Crystal & Space group & System & Theory & Formation enthalpy [eV atom⁻¹] \\
\hline
Zr$_{35}$Ti$_{36}$NiAl$_{36}$ & No. 166 & - & r²SCAN & -0.4 \\
CaAs$_{2}$O$_{6}$ & No. 193 & - & r²SCAN & -1.9 \\
Ba4Ge2Te5Se3 & P1 & - & r²SCAN+rVV10 & -1.4 \\
CuPbAs & P-6m2 & - & r²SCAN & 0.0 \\
SiH$_{2}$ & No. 63 & - & HSE06 & 0.0 \\
Sb$_{4}$Te$_{3}$Se$_{3}$ & No. 8 & - & r²SCAN+rVV10 & -0.2 \\
Nb$_{2}$IrS$_{7}$ & No. 12 & - & r²SCAN+D4 & -0.9 \\
PaSc$_{3}$ & No. 194 & spin polarization neglected & r²SCAN & 0.2 \\
BaS$_{4}$O$_{13}$ & No. 15 & - & r²SCAN & -1.6 \\
Li$_{2}$HgSiSe$_{4}$ & No. 121 & - & r²SCAN & -0.8 \\
Pt$_{17}$GeO$_{36}$ & No. 164 & - & optB86b-vdW & -0.6 \\
Ca$_{2}$Pd$_{4}$As$_{3}$ & No. 119 & - & r²SCAN & -0.9 \\